Within DFT (r2SCAN), the (110) surface of Hf6Zr3N in Cmc21 is found to have a surface energy γ of 1.98 J/m^2.
The (111) facet of W₂N₃ in Cm was studied in r2SCAN+rVV10, where its surface energy γ equals 2.64 J/m^2.
The (101̄1) facet of Tl₃Te₂ in P3̄m1 was studied in DFT (r2SCAN), where its surface energy γ equals 0.13 J/m^2.
The (110) surface of CaB12 in Fm-3m was studied in DFT (r2SCAN), where its surface energy γ equals 2.22 J/m^2.
The (311) facet of PdMgY₄ in F4̄3m was studied in DFT (r2SCAN), where its surface energy γ equals 1.10 J/m^2.
Within DFT (r2SCAN), the (010) facet of Th₂NdN₃ in Fddd is found to have a surface energy γ of 1.06 J/m^2.
Within DFT (r2SCAN), the (100) facet of CrNdSrO₄ in I4mm is found to have a surface energy γ of 1.36 J/m^2.
Within DFT-PBEsol, the (100) surface of ScZr2Sb in P42/mmc is found to have a surface energy γ of 1.51 J/m^2.